Formula & Space group & Functional & Calculated energy band gap [eV] \\
\hline
Bi$_{4}$TaO$_{8}$Cl & P4/mmm, tetragonal & r2SCAN meta-GGA & 1.82 \\
La2InAlO6 & R-3 & DD-r2SCANH with spin-orbit coupling & 6.94 \\